Calculated properties

According to DFT (PBEsol), Al5GaSb5As in P1 has a volume of 28 Å³/atom.